Crystal; Space group; Case; Method; Remark; Hf 4f core-level shift (CLS) referenced to the ideal bulk crystal [eV]
monoclinic hafnium oxide; P2₁/c; missing O atom adjacent to a Zr-on-Hf substitution (VO–ZrHf), charge 0, on the O site with 4 Hf at 2.14 to 2.25 Å, atom: Hf with 6 O at 2.05 to 2.21 Å, 2.1 Å from the defect; HSE06 ΔSCF on r²SCAN geometries; "such values missed their lab check, which had only other elements; the frozen core may make Hf's shifts 10 to 20% too large"; -0.53